First-principles data

a mean-field microkinetic model on RPBE//rev-vdW-DF2 (worse than guessing on published processes) predicts that thermal atomic layer deposition of iridium on the Ir(111) surface from Ir(Me-amd)(CO)2 and CH3CH2OH (doses: 10 Pa for 2 s then 100 Pa for 10 s, with 5 s purges, Me-amd: N,N'-dimethylacetamidinate) (remark: this model missed its lab check; the model has no sink for the precursor's carbon, so any that stays limits growth; unlimited, CVD-like growth from an endless supply of gas, with solid C favoured; not yet steady) has a net GPC (Ir, 200 °C) of 0.22 atoms/nm².
a mean-field microkinetic model on r2SCAN+rVV10//rev-vdW-DF2 (worse than guessing on published processes) gives thermal atomic layer deposition of IrSi from sequential IrF6 and SiH3N(CH3)2 pulses on the silicon-terminated IrSi(011) surface (lattice parameters b < a < c) (doses: 10 Pa for 2 s then 100 Pa for 10 s, with 5 s purges) (remark: this model missed its lab check; some by-products' volatility is assumed; saturation is unsure, as dense layers rebuild the surface; no growth of IrSi; that may be false, as this functional puts deposition too far uphill; not yet steady) a net GPC (Ir, 100 °C) of 0.00 atoms/nm² and a net GPC (Si, 100 °C) of -0.0078 atoms/nm².